Task: estimate the DFT (r2SCAN) result for Nb in Im-3m.
Answer: density of states within about 0.2 eV of the Fermi level 1.457 states/eV per atom and mean Fermi velocity 5.834 10⁵ m/s

Task: estimate the WC result for hexagonal TiB₂ (biaxially strained by -1.5% in the (0001) plane).
Answer: density of states within about 0.2 eV of the Fermi level 0.125 states/eV per atom, energy relative to the unstrained cell 8.389 meV/atom and mean in-plane stress, positive in tension -11.00 GPa